Calculated properties

Calculations on the etch step F2(g) → 2 F (together on a further Si), with the surface's Si-Si and Si-H parted, and Si-H formed (the first reaction of F2 near the Si-Si dimer bond of (*Si)2(*SiH)SiF) on Si(100)-(2×1), with one H on each dimer atom (1.18 nm² cell) with RPBE//r²SCAN+rVV10 (remark: not checked against measurements) yield a ΔE$_{ads}$ before reaction (negative if bound) of 0.06 eV.
Calculations on the ligand transfer F* + Ga(NMe2)3 → NMe2* + GaF(NMe2)2, which hands NMe2 to a top Zr atom (originally bonded to 6 F) on β-ZrF4(100) (1.54 nm² cell) with r²SCAN+rVV10 (remark: not checked against measurements) yield a ΔE$_{ads}$ before reaction (negative if bound) of -1.96 eV, an energy of reaction between the separated reactants and the separated products of -0.11 eV, a reaction energy from the separated reactants to the adsorbed products, before desorption of -1.43 eV and an E$_{des}$(product) of 1.32 eV.
With r²SCAN+rVV10, we obtain for the reaction ZnEt2 → ZnEt* + Et* (dissociative adsorption) on adsorbate-free monoclinic WO$_{3}$(001) (slab model with a 1.08 nm² lateral cell) (remark: not checked against measurements; crowded by its periodic images) an adsorption energy of the reactant before it reacts (negative values mean binding) of -1.06 eV.
With HSE06-D3(BJ)//r²SCAN+rVV10, we obtain for the reaction O-SnBr3* + H2O → O-SnBr2(OH)* + HBr (co-reactant's ligand exchange; following O-H* + SnBr4 → O-SnBr3* + HBr; the grafted Sn is bonded to one O and two OH of the surface) on hydroxylated β-Ga2O3(010), with 5.8 terminal OH and 5.8 bridging OH per nm² (1.37 nm² cell) (remark: not checked against measurements) an adsorption energy of the reactant before it reacts (negative values mean binding) of -0.84 eV, an E(separated products) − E(separated reactants) of 0.84 eV and a reaction energy from separated reactants to separated products, best site found of 0.62 eV.
With RPBE//r²SCAN+rVV10, we obtain for the reaction Ge-O-H* + Ti(OMe)4 → Ge-O-Ti(OMe)3* + MeOH (next cycle's ligand exchange; following O-H* + GeCl4 → O-GeCl3* + HCl and then O-GeCl3* + H2O → O-GeCl2(OH)* + HCl and then O-GeCl2(OH)* + H2O → O-GeCl(OH)2* + HCl and then O-GeCl(OH)2* + H2O → O-Ge(OH)3* + HCl; the grafted Ge is bonded to one O of the surface) on α-cristobalite SiO2(101) with 4.9 single silanols per nm² (1.63 nm² cell) (remark: not checked against measurements) a ΔE$_{ads}$ of the pre-reaction complex (negative when bound) of 0.38 eV, a net energy change from isolated reactants to isolated products of 0.12 eV, an overall reaction energy at the most favourable site found (isolated reactants → isolated products) of 0.08 eV, a reaction energy from isolated reactants to adsorbed products (before desorption) of 0.21 eV and a ΔE$_{des}$ (gaseous product) of -0.09 eV.
Calculations on the reaction O-H* + AsCl3 → O-AsCl2* + HCl (first ligand exchange) on hydroxylated monoclinic HfO$_{2}$(-111), with 2.3 terminal OH and 2.3 bridging OH per nm² (simulation box cross-sectional area: 1.31 nm2) with RPBE//r²SCAN+rVV10 (remark: not checked against measurements; includes a rearrangement of the surface; the reference surface relaxed to a lower form; the surface rearranged as it relaxed) yield a ΔE$_{ads}$ of the pre-reaction complex (negative when bound) of -0.15 eV.
With rev-vdW-DF2//r²SCAN+rVV10, we obtain for the reaction SiH3(NiPr2) → SiH3* + NiPr2* (dissociative adsorption) on uncovered rutile TiO$_{2}$(110) (slab model with a 1.15 nm² lateral cell) (remark: not checked against measurements; sensitive to the slab's thickness) an adsorption energy of the reactant before it reacts (negative values mean binding) of -0.88 eV, a reaction energy with the separated reactants as the zero of energy, to the product of -1.40 eV and an E(product, best site found) − E(separated reactants) of -1.59 eV.
Calculations on the reaction O-ZnCl* + H2O → O-Zn(OH)* + HCl (co-reactant's ligand exchange; following O-H* + ZnCl2 → O-ZnCl* + HCl; the grafted Zn is bonded to one O and one OH of the surface) on hydroxylated rutile-phase SnO$_{2}$(110) bearing 4.7 terminal and 4.7 bridging OH groups per nm² (slab model with a 1.29 nm² lateral cell) with HSE06-D3(BJ)//r²SCAN+rVV10 (remark: not checked against measurements; sensitive to the slab's thickness) yield an adsorption energy of the reactant before it reacts (negative values mean binding) of -1.11 eV and a reaction energy from separated reactants to separated products, best site found of 1.17 eV.